compound, system, theory, remark, result
an O vacancy in amorphous In-Ga-Zn oxide (In:Ga:Zn = 5:1:6), mean over sites, HSE06 + transition-state theory with r²SCAN prefactors, a learned potential made the glass; not checked against measurements, "log10 of the lowest-barrier hop's rate per second (charge +2, the vacancy moves, at 100 °C) 5.8; log10 of the lowest-barrier hop's rate per second (charge +2, the vacancy moves, at 250 °C) 7.7; log10 of the lowest-barrier hop's rate per second (charge +2, the vacancy moves, at 400 °C) 8.9"
"hydrogen-occupied oxygen vacancy (one H) in a-In-Ga-Zn-O, metal atomic ratio In:Ga:Zn = 1:2:1", averaged over sites, HISS + transition-state theory with r²SCAN prefactors, a learned potential made the glass; not checked against measurements; in r2SCAN it would probably ionise first at some sites, "log10 of the lowest-barrier hop's rate per second (charge +1, from H on metal to a hydroxyl, at 100 °C) -5.9; log10 of the lowest-barrier hop's rate per second (charge +1, from H on metal to a hydroxyl, at 250 °C) -0.5; log10 of the lowest-barrier hop's rate per second (charge +1, from H on metal to a hydroxyl, at 400 °C) 2.6"